Computed values

r2SCAN gives CoZr4N2 (#63) an electrons per atom (filled shells, Zr 4d) of 2.8, a band centre from the Fermi level (filled shells, Zr 4d) of -2.52 eV, an electrons per atom (filled shells, Co 3d) of 7.8, a band centre from the Fermi level (filled shells, Co 3d) of -2.15 eV, an electrons per atom (filled shells, N 2p) of 4.1 and a band centre from the Fermi level (filled shells, N 2p) of -4.80 eV.
r2SCAN predicts that Pt6Sr2SiP (#166) has an electrons per atom (filled shells, Pt 5d) of 9.1, a band centre from the Fermi level (filled shells, Pt 5d) of -3.45 eV, an electrons per atom (filled shells, Si 3p) of 3.0, a band centre from the Fermi level (filled shells, Si 3p) of -4.45 eV, an electrons per atom (filled shells, P 3p) of 3.7 and a band centre from the Fermi level (filled shells, P 3p) of -5.50 eV.
r2SCAN+rVV10 gives SrSn2Cl6·5H2O (C2/c) an electrons per atom (filled shells, Sn 5s) of 1.9, a band centre from the valence band top (filled shells, Sn 5s) of -3.98 eV, an electrons per atom (filled shells, Sn 5p) of 1.1, a band centre from the valence band top (filled shells, Sn 5p) of -2.65 eV, an electrons per atom (filled shells, O 2p) of 5.0 and a band centre from the valence band top (filled shells, O 2p) of -4.51 eV.
r2SCAN gives Nb3MoGa2C2 (P3m1) an electrons per atom (filled shells, Nb 4d) of 4.1, a band centre from the Fermi level (filled shells, Nb 4d) of -3.35 eV, an electrons per atom (filled shells, Mo 4d) of 5.1, a band centre from the Fermi level (filled shells, Mo 4d) of -3.47 eV, an electrons per atom (filled shells, Ga 4s) of 1.1 and a band centre from the Fermi level (filled shells, Ga 4s) of -6.66 eV.
r2SCAN predicts that astrakhanite-type Na2Cd(SO4)2·4H2O has an electrons per atom (filled shells, O 2p) of 5.0 and a band centre from the valence band top (filled shells, O 2p) of -2.96 eV.
r2SCAN gives Pd2AuBi2 (C2/m) an electrons per atom (filled shells, Pd 4d) of 9.4, a band centre from the Fermi level (filled shells, Pd 4d) of -3.03 eV, an electrons per atom (filled shells, Au 5d) of 9.7, a band centre from the Fermi level (filled shells, Au 5d) of -4.29 eV, an electrons per atom (filled shells, Bi 6s) of 1.9 and a band centre from the Fermi level (filled shells, Bi 6s) of -11.01 eV.
r2SCAN predicts that Y3LaN4 (#13) has an electrons per atom (filled shells, N 2p) of 4.1 and a band centre from the valence band top (filled shells, N 2p) of -1.48 eV.
r2SCAN predicts that SrTiNiP2 (I-4m2) has an electrons per atom (filled shells, Ti 3d) of 3.0, a band centre from the Fermi level (filled shells, Ti 3d) of -2.64 eV, an electrons per atom (filled shells, Ni 3d) of 8.9, a band centre from the Fermi level (filled shells, Ni 3d) of -1.94 eV, an electrons per atom (filled shells, P 3p) of 4.2 and a band centre from the Fermi level (filled shells, P 3p) of -3.67 eV.
r2SCAN gives HfZr3Zn2 (P4/mmm) an electrons per atom (filled shells, Hf 5d) of 3.0, a band centre from the Fermi level (filled shells, Hf 5d) of -1.45 eV, an electrons per atom (filled shells, Zr 4d) of 3.4, a band centre from the Fermi level (filled shells, Zr 4d) of -1.58 eV, an electrons per atom (filled shells, Zn 3d) of 9.9 and a band centre from the Fermi level (filled shells, Zn 3d) of -7.27 eV.
r2SCAN+rVV10 predicts that Np2NaCs3S6 (#12) has an electrons per atom (filled shells, Cs 5p) of 5.9, a band centre from the valence band top (filled shells, Cs 5p) of -8.43 eV, an electrons per atom (filled shells, Np 6d) of 2.3, an electrons per atom (filled shells, Np 5f) of 3.9, a band centre from the valence band top (filled shells, Np 5f) of -0.69 eV and an electrons per atom (filled shells, S 3p) of 4.8.
r2SCAN gives double perovskite IrLa2LiO6 an electrons per atom (filled shells, La 5d) of 1.1, a band centre from the valence band top (filled shells, La 5d) of -3.83 eV, an electrons per atom (filled shells, La 4f) of 0.2, a band centre from the valence band top (filled shells, La 4f) of -2.80 eV, an electrons per atom (filled shells, Ir 5d) of 6.3 and a band centre from the valence band top (filled shells, Ir 5d) of -4.52 eV.
r2SCAN+U gives Ca6VO8 (I4/mmm) an electrons per atom (filled shells, V 3d) of 2.9, a band centre from the valence band top (filled shells, V 3d) of -3.51 eV, an electrons per atom (filled shells, O 2p) of 5.3 and a band centre from the valence band top (filled shells, O 2p) of -3.14 eV.
r2SCAN predicts that V5W2Mo (I4/mmm) has an electrons per atom (filled shells, V 3d) of 3.9, a band centre from the Fermi level (filled shells, V 3d) of -1.50 eV, an electrons per atom (filled shells, W 5d) of 5.1, a band centre from the Fermi level (filled shells, W 5d) of -2.23 eV, an electrons per atom (filled shells, Mo 4d) of 5.4 and a band centre from the Fermi level (filled shells, Mo 4d) of -2.09 eV.
r2SCAN gives InNiLa3 (#12) an electrons per atom (filled shells, In 5s) of 1.2, a band centre from the Fermi level (filled shells, In 5s) of -5.41 eV, an electrons per atom (filled shells, In 5p) of 2.1 and a band centre from the Fermi level (filled shells, In 5p) of -1.43 eV.
r2SCAN predicts that Ga4Pd2Y3 (#12) has an electrons per atom (filled shells, Ga 4p) of 2.3 and a band centre from the Fermi level (filled shells, Ga 4p) of -2.64 eV.
r2SCAN gives Ti11Ir4Zn9 (Cmmm) an electrons per atom (filled shells, Ti 3d) of 3.1, a band centre from the Fermi level (filled shells, Ti 3d) of -1.85 eV, an electrons per atom (filled shells, Ir 5d) of 8.0, a band centre from the Fermi level (filled shells, Ir 5d) of -3.64 eV, an electrons per atom (filled shells, Zn 3d) of 9.9 and a band centre from the Fermi level (filled shells, Zn 3d) of -7.26 eV.
r2SCAN gives InPd6As (#123) an electrons per atom (filled shells, As 4s) of 1.7, a band centre from the Fermi level (filled shells, As 4s) of -11.33 eV, an electrons per atom (filled shells, As 4p) of 3.2 and a band centre from the Fermi level (filled shells, As 4p) of -4.97 eV.
r2SCAN+rVV10 predicts that C14H14Mn2NO8P (P-1) has an electrons per atom (filled shells, N 2p) of 3.7, a band centre from the valence band top (filled shells, N 2p) of -5.48 eV, an electrons per atom (filled shells, H 1s) of 0.7, a band centre from the valence band top (filled shells, H 1s) of -4.71 eV, an electrons per atom (filled shells, Mn 3d) of 6.1 and a band centre from the valence band top (filled shells, Mn 3d) of -1.76 eV.
r2SCAN+rVV10 predicts that Au2KCs3Sb2 (#6) has an electrons per atom (filled shells, Cs 5p) of 6.0, a band centre from the valence band top (filled shells, Cs 5p) of -9.77 eV, an electrons per atom (filled shells, K 3p) of 6.0, a band centre from the valence band top (filled shells, K 3p) of -15.13 eV, an electrons per atom (filled shells, Au 5d) of 9.8 and a band centre from the valence band top (filled shells, Au 5d) of -3.78 eV.
r2SCAN gives In3Au8Ag2 (#12) an electrons per atom (filled shells, Ag 4d) of 9.8, a band centre from the Fermi level (filled shells, Ag 4d) of -4.79 eV, an electrons per atom (filled shells, Au 5d) of 9.7, a band centre from the Fermi level (filled shells, Au 5d) of -4.49 eV, an electrons per atom (filled shells, In 5s) of 1.4 and a band centre from the Fermi level (filled shells, In 5s) of -5.72 eV.
r2SCAN+rVV10 gives CeLiCs2At6 (#225) an electrons per atom (filled shells, Cs 5p) of 6.0, a band centre from the valence band top (filled shells, Cs 5p) of -8.85 eV, an electrons per atom (filled shells, Ce 5d) of 1.8, a band centre from the valence band top (filled shells, Ce 5d) of -3.01 eV, an electrons per atom (filled shells, Ce 4f) of 1.3 and a band centre from the valence band top (filled shells, Ce 4f) of -0.19 eV.
r2SCAN predicts that NaPtPaS3 (Cmcm) has an electrons per atom (filled shells, Pt 5d) of 8.8, a band centre from the valence band top (filled shells, Pt 5d) of -3.13 eV, an electrons per atom (filled shells, Pa 6d) of 2.9, an electrons per atom (filled shells, Pa 5f) of 1.7, a band centre from the valence band top (filled shells, Pa 5f) of -1.86 eV and an electrons per atom (filled shells, S 3p) of 4.5.
r2SCAN gives LaPd4Ag (F-43m) an electrons per atom (filled shells, La 5d) of 2.1, a band centre from the Fermi level (filled shells, La 5d) of -2.41 eV, an electrons per atom (filled shells, La 4f) of 0.2, a band centre from the Fermi level (filled shells, La 4f) of -2.22 eV, an electrons per atom (filled shells, Pd 4d) of 9.3 and a band centre from the Fermi level (filled shells, Pd 4d) of -2.55 eV.
r2SCAN gives Ag6AsF12 (#148) an electrons per atom (filled shells, Ag 4d) of 9.8, a band centre from the Fermi level (filled shells, Ag 4d) of -1.49 eV, an electrons per atom (filled shells, As 4s) of 0.6, a band centre from the Fermi level (filled shells, As 4s) of -12.35 eV, an electrons per atom (filled shells, As 4p) of 0.9 and a band centre from the Fermi level (filled shells, As 4p) of -8.57 eV.